Formula & Symmetry & Case & Method & Remark & Isotropic part of the zinc-67 hyperfine coupling [MHz] & Axial component (A∥ − A$_{iso}$)/2 of the ⁶⁷Zn hyperfine tensor [MHz] \\
\hline
wurtzite OZn & P63mc & K incorporated on the Zn sublattice, charge 0, spin 1/2, about Cs symmetry, nucleus: Zn with 4 O at 1.94 to 2.07 Å, 2.07 Å from the atom with the most spin & PBEsol on HSE06 geometries & another electronic state than HSE06's; the isotropic part lacks core polarization & -8.10 & 1.90 \\